DFT results

Calculations on the ligand exchange reaction [Ce(H2O)8]³⁺ + H2PO2⁻ → [Ce(H2PO2)(H2O)7]²⁺ + H2O in water (ligand, in any protonation state: hypophosphite) with ωB97M-V/SMD//B3LYP-D4 with no outer waters (remark: this method missed its lab check; the method's mean absolute error on like measurements is 9.3 log units) yield a log₁₀ K_bind (25 °C) of 7.1 and a standard Gibbs energy of reaction (Δ_rG°) at 25 °C of -40.7 kJ/mol.

With r2SCAN, we obtain for 4H-SiC (P63mc) doped with vanadium to 1.3×10²¹ cm⁻³ (2.78% of the silicon sites) (periodic array of neutral dopants, site beside 4 C (quasi-cubic), at the undoped r2SCAN lattice, site symmetry m) (remark: not checked against measurements; another form is close in energy, and other methods may prefer it) a direction-averaged linear strain of the lattice at zero stress of 0.178 %, a c-axis strain ε_c for an unconstrained cell of 0.105 %, a lattice strain ε_⊥c for an unconstrained cell of 0.214 %, a linear lattice strain per unit dopant concentration of 1.32 Å^3 and a computed strain-induced band-gap shift (dopant lattice strain only) of 0.006 eV.

With PBEsol, we obtain for TiAl (titanium monoaluminide) (P4/mmm) (L1₀ structure, [110] tensile loading, all other stress components relaxed) a true stress σ at a tensile strain of 1% of 1.49 GPa, a true stress σ at a tensile strain of 2.5% of 3.52 GPa and a true stress σ at a tensile strain of 5% of 6.16 GPa.

With r2SCAN, we obtain for an O atom (bonded to 1 In and 3 Zn; 2.93 Å from the defect) at an O vacancy holding one H (charge -1; as H on metal; the missing O was bonded to 1 In and 2 Zn; nearest metals Zn at 1.8 Å, In at 2.4 Å, Zn at 2.4 Å, In at 3.4 Å and Zn at 3.7 Å) in non-crystalline In-Zn oxide of metal composition In:Zn = 1:1 (remark: not checked against measurements; a learned potential made the glass; it may ionize in a larger cell; metals trap two of the electrons, and in HSE06 such forms are almost never as stable as charge +1; without the cell's charged background, about 0.2 eV higher per unit of positive charge; with the core hole its sign may differ) a ΔE_B(O 1s, initial state) with respect to the pristine-film O average of -0.18 eV and an initial-state O 1s core-level binding energy shift relative to the same atom in the defect-free structure of 0.15 eV.